Computed values

r²SCAN gives beryllium substituting for carbon (BeC) in 3C-SiC (neutral defect with 2 unpaired electrons) a smallest eigenvalue of the on-site force-constant matrix of Be of 11.4 eV/Å², a Be self-force constant in the principal direction of intermediate stiffness of 12.2 eV/Å² and an on-site force constant of Be along the stiffest direction of 19.8 eV/Å².
PBEsol gives Be on Mg's site in MgO in Fm-3m (neutral, Be relaxed off the site) a smallest eigenvalue of the on-site force-constant matrix of Be of 6.8 eV/Å², a Be self-force constant in the principal direction of intermediate stiffness of 10.5 eV/Å² and an on-site force constant of Be along the stiffest direction of 10.5 eV/Å².
HSE06 predicts that Be on Ge's site in diamond-cubic Ge in Fd-3m (charge -2) (remark: from a small supercell, whose images affect the defect strongly) has an onsite force constant Φ$_{ii}$ of the beryllium atom along any direction of 8.9 eV/Å².
HSE06 gives beryllium substituting for boron (BeB) in c-BN (charge state -1) an onsite force constant Φ$_{ii}$ of the beryllium atom along any direction of 24.6 eV/Å².
HSE06 predicts that Be on In's site in bixbyite In2O3 in Ia-3 (C2-symmetric In site, charge -1, Be relaxed off the site) has a smallest eigenvalue of the on-site force-constant matrix of Be of 7.8 eV/Å², a Be self-force constant in the principal direction of intermediate stiffness of 13.9 eV/Å² and an on-site force constant of Be along the stiffest direction of 16.1 eV/Å².
PBEsol predicts that substitutional beryllium (BeC) in diamond (C) (charge state -2) (remark: from a small supercell, whose images affect the defect strongly) has an onsite force constant Φ$_{ii}$ of the beryllium atom along any direction of 31.5 eV/Å².
PBEsol gives beryllium substituting for aluminum (BeAl) in wurtzite AlN (charge state -1) a smallest eigenvalue of the on-site force-constant matrix of Be of 9.5 eV/Å², a Be self-force constant in the principal direction of intermediate stiffness of 9.5 eV/Å² and an on-site force constant of Be along the stiffest direction of 9.7 eV/Å².
PBEsol gives Be on Ga's site in ZnInGaO4 in R3m (ordered model, charge -1) (remark: its small supercell probably lowers the symmetry) a smallest eigenvalue of the on-site force-constant matrix of Be of 9.5 eV/Å², a Be self-force constant in the principal direction of intermediate stiffness of 9.5 eV/Å² and an on-site force constant of Be along the stiffest direction of 13.3 eV/Å².